Simulation summary

- zinc-blende ZnS in F-43m, +1.5% biaxial strain in the (001) plane: PBE+D3 energy difference ΔE with respect to the unstrained lattice 2.754 meV atom⁻¹, mean in-plane normal stress in the tension-positive convention 1.312 GPa
- Co3NiSi8 in C2/m, +2% uniaxial strain along [100], other dimensions held: GFN1-xTB (tight binding) energy difference ΔE with respect to the unstrained lattice 3.569 meV atom⁻¹, longitudinal stress in uniaxial tension (+) or compression (−) 3.864 GPa